Computed values

Task: estimate the ωB97M-V/SMD//B3LYP-D4 result for the aqueous cleavage of the Sn-O bond of Sn(OH)3-OSn(OH)2CH3 (a cluster model of a tin-oxo resist) by water (pure-water hydrolysis, 3 explicit water molecules added) (remark: this method missed its lab check; includes the metal's uptake of water; the metal may hold too few waters; forms with a further bridge, which can be much lower, were left out).
Answer: electronic energy of the product complex relative to the separated reactants -101.0 kJ/mol

Q: What does ωB97M-V/SMD//B3LYP-D4 give for Si–F bond cleavage in Si(OH)₃-F by H2O in aqueous solution (4 additional explicit water molecules, pure water, associative mechanism) (remark: this method missed its lab check)?
A: The electronic energy of the product complex relative to the separated reactants is -27.6 kJ/mol.